Calculated properties

r2SCAN, with polar phonons by Feynman's polaron run on hexagonal MgAl2C2 [P63/mmc] finished: phonon-renormalised electron mass (Fröhlich polaron) = 0.350 m0, hole large-polaron effective mass = 0.635 m0
r2SCAN+rVV10 run on rock-salt MgSe finished: phonon-renormalised electron mass (Fröhlich polaron) = 0.370 m0, hole large-polaron effective mass = 1.343 m0, dimensionless Fröhlich parameter α (electrons) = 1.16, large-polaron binding energy E_p (electrons) = 46.5 meV, hole Fröhlich coupling constant α = 2.10, Fröhlich polaron binding energy for holes = 85.2 meV
r2SCAN+rVV10 run on ZnTe finished: phonon-renormalised electron mass (Fröhlich polaron) = 0.118 m0, dimensionless Fröhlich parameter α (electrons) = 0.24, large-polaron binding energy E_p (electrons) = 6.1 meV, hole Fröhlich coupling constant α = 0.49, Fröhlich polaron binding energy for holes = 12.8 meV, mode-averaged longitudinal polar-optical phonon energy = 26 meV